When an In atom (with a share of the trapped electrons; neighbours O at 2.12, 2.14 and 2.34 Å; nearest metal Zn at 2.82 Å; 1.46 Å from the defect) at an O vacancy (charge 0; the missing O was bonded to 2 In and 2 Zn; nearest metals In at 1.5 Å, Zn at 2.3 Å, In at 2.3 Å, Zn at 3.3 Å and Ga at 3.4 Å) in underdense amorphous InGaZnO4 of density 5.24 g/cm³ is calculated with HSE06 on r2SCAN geometries (remark: such values missed their lab check, which had only other elements; a learned potential made the glass), the quadrupole coupling C_Q of ¹¹⁵In is 419 MHz and the field-gradient asymmetry η is 0.68.

We ran HSE06 on r2SCAN geometries on an In atom (bonded to 5 O; 3.55 Å from the defect) at interstitial H (charge -1; as H on metal; nearest metals Zn at 1.6 Å, Zn at 1.7 Å, Zn at 2.7 Å, Zn at 2.7 Å and Zn at 2.8 Å) in amorphous In-Zn oxide (In:Zn = 1:5) (remark: such values missed their lab check, which had only other elements; a learned potential made the glass; usually not the lowest form at this charge) and found that its quadrupole coupling C_Q of ¹¹⁵In is 210 MHz.

We ran HSE06 on r2SCAN geometries on an In atom (with a share of the trapped electrons; neighbours O at 2.12, 2.12, 2.20 and 2.30 Å; nearest metal In at 2.84 Å; 4.92 Å from the defect) at interstitial H (charge -1; as a hydroxyl; nearest metals In at 2.6 Å, In at 2.7 Å, In at 2.8 Å, In at 2.9 Å and In at 3.1 Å) in amorphous In-Ga oxide (In:Ga = 3:1) (remark: such values missed their lab check, which had only other elements; a learned potential made the glass; it may ionize in a larger cell; metals trap two of the electrons, and in HSE06 such forms are almost never as stable as charge +1) and found that its quadrupole coupling C_Q of ¹¹⁵In is -210 MHz and its field-gradient asymmetry η is 0.14.

When an In atom (bonded to 5 O at 2.06 to 2.30 Å) in amorphous 4:2:3 indium-gallium-zinc oxide (sample 6, generated by quenching, no defect introduced) is calculated with r2SCAN with semicore states (remark: such values missed their lab check, which had only other elements; a learned potential made the glass), the quadrupole coupling C_Q of ¹¹⁵In is 453 MHz.

We ran HSE06 on r2SCAN geometries on an In atom (bonded to 5 O at 2.04 to 2.32 Å) in amorphous In-Ga-Zn oxide (In:Ga:Zn = 3:1:2) (defect-free, quenched sample 5) (remark: such values missed their lab check, which had only other elements; a learned potential made the glass; the sign means little, as η is near 1) and found that its quadrupole coupling C_Q of ¹¹⁵In is -136 MHz.

When an In atom (bonded to 5 O and 1 H; to 5 O without the defect; 2.31 Å from the defect) at an O vacancy holding one H (charge +1; as H on metal; the missing O was bonded to 3 In and 1 Zn; nearest metals Zn at 1.6 Å, In at 2.1 Å, In at 2.6 Å, Zn at 3.0 Å and In at 3.0 Å) in amorphous 5:1:3 indium-gallium-zinc oxide is calculated with HSE06 on r2SCAN geometries (remark: such values missed their lab check, which had only other elements; a learned potential made the glass), the quadrupole coupling C_Q of ¹¹⁵In is 322 MHz.

When an In atom (with a share of the trapped electrons; neighbours O at 2.13, 2.13 and 2.14 Å; nearest metal Zn at 2.92 Å; 2.63 Å from the defect) at an O vacancy holding one H (charge -1; as H on metal; the missing O was bonded to 4 In; nearest metals In at 2.2 Å, In at 2.4 Å, In at 2.5 Å, In at 2.6 Å and In at 2.6 Å) in amorphous In-Ga-Zn oxide (In:Ga:Zn = 10:1:1) is calculated with LAK on r2SCAN geometries (remark: such values missed their lab check, which had only other elements; a learned potential made the glass; it may ionize in a larger cell; metals trap two of the electrons, and in HSE06 such forms are almost never as stable as charge +1), the quadrupole coupling C_Q of ¹¹⁵In is -174 MHz and the field-gradient asymmetry η is 0.34.

When an In atom (bonded to 5 O at 2.04 to 2.29 Å) in amorphous 4:1:1 indium-gallium-zinc oxide (sample 4, generated by quenching, no defect introduced) is calculated with HSE06 on r2SCAN geometries (remark: such values missed their lab check, which had only other elements; a learned potential made the glass; the sign means little, as η is near 1), the quadrupole coupling C_Q of ¹¹⁵In is 152 MHz.

We ran HSE06 on r2SCAN geometries on an In atom (bonded to 5 O and 1 H; to 6 O without the defect; 1.97 Å from the defect) at an O vacancy holding two H (charge 0; as two H on metals; the missing O was bonded to 4 In; nearest metals In at 2.0 Å, In at 2.2 Å, In at 2.3 Å, In at 2.6 Å and In at 3.7 Å) in In2O3 in the amorphous phase (remark: such values missed their lab check, which had only other elements; a learned potential made the glass; the sign means little, as η is near 1) and found that its quadrupole coupling C_Q of ¹¹⁵In is -257 MHz.

When an In atom (bonded to 4 O; to 5 O without the defect; 2.29 Å from the defect) at an O vacancy (charge 0; the missing O was bonded to 4 In; nearest metals In at 1.7 Å, In at 2.2 Å, In at 2.3 Å, In at 2.6 Å and Zn at 3.1 Å) in amorphous In-Zn mixed oxide with a molar In-to-Zn ratio of 1:1 is calculated with r²SCAN (remark: such values missed their lab check, which had only other elements; a learned potential made the glass; includes a lasting rearrangement of the glass), the quadrupole coupling C_Q of ¹¹⁵In is 156 MHz and the field-gradient asymmetry η is 0.69.

When an In atom (with a share of the trapped electrons; neighbours O at 2.11, 2.15, 2.42 and 2.63 Å; nearest metal Zn at 2.56 Å; 1.63 Å from the defect) at an O vacancy (charge 0; the missing O was bonded to 1 In and 3 Zn; nearest metals In at 1.6 Å, Zn at 1.8 Å, Zn at 2.3 Å, Zn at 2.4 Å and Ga at 3.6 Å) in amorphous 1:1:2 indium-gallium-zinc oxide is calculated with r²SCAN (remark: such values missed their lab check, which had only other elements; a learned potential made the glass; the sign means little, as η is near 1), the quadrupole coupling C_Q of ¹¹⁵In is 344 MHz and the field-gradient asymmetry η is 0.92.

We ran LAK on r2SCAN geometries on an In atom (bonded to 6 O at 2.05 to 2.55 Å) in amorphous In-Ga-Zn oxide (In:Ga:Zn = 2:2:1) (defect-free, quenched sample 3) (remark: such values missed their lab check, which had only other elements; a learned potential made the glass) and found that its quadrupole coupling C_Q of ¹¹⁵In is -251 MHz.

We ran LAK on r2SCAN geometries on an In atom (bonded to 5 O at 2.01 to 2.26 Å) in amorphous In-Zn mixed oxide with a molar In-to-Zn ratio of 2:1 (sample 2, generated by quenching, no defect introduced) (remark: such values missed their lab check, which had only other elements; a learned potential made the glass; the sign means little, as η is near 1) and found that its quadrupole coupling C_Q of ¹¹⁵In is -273 MHz.

When an In atom (bonded to 5 O at 2.06 to 2.55 Å) in amorphous 1:3:2 indium-gallium-zinc oxide (sample 3, generated by quenching, no defect introduced) is calculated with r²SCAN (remark: such values missed their lab check, which had only other elements; a learned potential made the glass; the sign means little, as η is near 1), the quadrupole coupling C_Q of ¹¹⁵In is 244 MHz and the field-gradient asymmetry η is 0.97.

We ran HSE06 on r2SCAN geometries on an In atom (bonded to 5 O; 3.91 Å from the defect) (the lower in coupling of 2 such) at an O vacancy (charge 0; the missing O was bonded to 2 In and 3 Zn; nearest metals Zn at 2.0 Å, In at 2.0 Å, Zn at 2.1 Å, In at 2.2 Å and Zn at 2.5 Å) in amorphous In-Zn mixed oxide with a molar In-to-Zn ratio of 1:2 (remark: such values missed their lab check, which had only other elements; a learned potential made the glass; it may ionize in a larger cell) and found that its quadrupole coupling C_Q of ¹¹⁵In is -207 MHz.

We ran LAK on r2SCAN geometries on an In atom (bonded to 4 O; to 5 O without the defect; 2.74 Å from the defect) at an O vacancy holding two H (charge +2; as one H on metal and a hydroxyl; the missing O was bonded to 2 In, 1 Ga and 1 Zn; nearest metals Ga at 1.9 Å, Zn at 2.4 Å, In at 2.7 Å, In at 3.0 Å and In at 3.7 Å) in amorphous In-Ga-Zn oxide (In:Ga:Zn = 3:2:1) (remark: such values missed their lab check, which had only other elements; a learned potential made the glass) and found that its quadrupole coupling C_Q of ¹¹⁵In is -399 MHz.